DFT results

r²SCAN gives an O atom (bonded to 1 In, 1 Ga and 1 Zn; 3.70 Å from the defect) at an O vacancy (charge 0; the missing O was bonded to 3 In; nearest metals In at 1.8 Å, In at 1.9 Å, In at 2.3 Å, Ga at 3.2 Å and Zn at 3.6 Å) in low-density a-InGaZnO4 model with ρ = 4.75 g·cm⁻³ (remark: not checked against measurements; a learned potential made the glass; with the core hole its sign may differ) a ΔE_B(O 1s, initial state) with respect to the pristine-film O average of 0.10 eV and a defect-induced initial-state shift in the O 1s binding energy of the same atom of 0.03 eV.